Task: estimate the DFT-LDA result for Ta substituting for Sc in ScHf5 (space group P-62m) (1 in 6).
Answer: density of states within about 0.4 eV of the Fermi level 0.867 states/eV per atom